MnFe2Co3 (100) (#65), 8.3 Å film / r2SCAN / E_vac − EF: 3.71 eV
Ti2Pd2AlSb (#122) / LDA (remark: doubtful: it includes the strain energy of another functional's geometry) / ΔHf: -0.59 eV per atom
LaZnSi (I41md), neutral Si vacancy, 30-atom cell, from the pure elements / PET-OMat-S (machine-learned potential) / formation enthalpy: 2.19 eV
Ti5In (#65) / r2SCAN / V/N: 17.8 Å3/atom
TiSnSe4 (#164), Ga substituting for Sn (GaSn), 1 in 8 / rVV10 / N(E) within ~0.4 eV of EF: 0.412 states/eV per atom
AuInSb (110) (#216), 9.4 Å film / LDA / E_vac − EF: 4.52 eV
HfPt9Sn2 (#123), Au substituting for Pt (AuPt) (site 3 of 4), 1 in 36 / BEEF-vdW (remark: doubtful: it includes the strain energy of another functional's geometry) / substitutional energy: 0.65 eV
LaPdMnGe2 (100) (#119), 4.2 Å film / r2SCAN (remark: doubtful) / E_vac − EF: 3.66 eV
Ge3O4 (Pbam), (010) surface, 8.4 Å film / PBEsol / E_vac − E_VBM: 5.97 eV
YAu2Al3 (P6/mmm), neutral Au interstitial, 54-atom cell, from the pure elements / r2SCAN / formation enthalpy: -0.15 eV
Ga3Al5As6Sb2 (#8), Te substituting for Sb (TeSb) (next to 3 Al and 1 Ga), 1 in 6 / LDA / calculated occupied-unoccupied gap: 0.000 eV
strontium hexafluorogermanate (110) (#225), 5.9 Å film / r2SCAN+SOC / E_vac − E_VBM: 8.88 eV
CoTeI (#11), ultrathin sheet, 1 layer / PBEsol+DMFT / largest persistent d-electron local moment in the paramagnet: 0.023 Bohr magnetons / largest instantaneous d-shell magnetic moment: 1.340 Bohr magnetons
ScTl2InBr6 (#146), neutral Tl vacancy defect (VTl) (site 2 of 2), 30-atom cell, from the pure elements / LDA (remark: doubtful: it includes the strain energy of another functional's geometry) / formation enthalpy: 2.08 eV
ScMnGe (001) (#129), 13.4 Å film / LDA / net magnetization: 0.68 μB/atom
Zr2Nb2Fe4As3P (#6) / r2SCAN / N(E) within ~0.4 eV of EF: 0.646 states/eV per atom / energy relative to the composition-weighted average of ZrNbFe2P2 and ZrNbFe2As2 in their Pmn21 forms: 4.332 meV atom⁻¹
Hf2TiSe2Te4 (#12) / r2SCAN+D3(BJ) / ΔHf: -1.09 eV per atom
SrPdAu4 (#187), Ba substituting for Sr (BaSr), 1 in 6 / PBEsol / N(E) within ~0.4 eV of EF: 0.260 states/eV per atom
La2VIr4Si3 (#115), neutral native Ir interstitial (Ir_i), 30-atom cell, from the pure elements / r2SCAN+D3(BJ) (remark: doubtful: it includes the strain energy of another functional's geometry) / formation enthalpy: 2.45 eV
CaSn4Se6, thin (100)-oriented layer, about 9 Å thick (on the ordered crystal's own axes) / PBEsol / a-axis lattice constant: 5.775 Å / b-axis lattice constant: 17.55 Å / mean nearest-neighbour distance: 2.773 Å / separation of the outermost nuclei along the surface normal: 6.750 Å
Ga4TeSeS2 (Pm), sheet, 1 layer / r2SCAN+D3(BJ) / ΔHf: -0.62 eV per atom
ZrTaC2 (100) (#129), 9.6 Å film / HISS (remark: doubtful: it includes the strain energy of another functional's geometry) / surface energy γ: 3.66 J m-2
BaCdOPo (P63mc), (11-20) surface, 11.1 Å film / r2SCAN+D4 / E_vac − E_VBM: 4.66 eV
IrPt8 (110) (#139), 17.6 Å film / HISS / N(E) within ~0.2 eV of EF: 1.094 states/eV per atom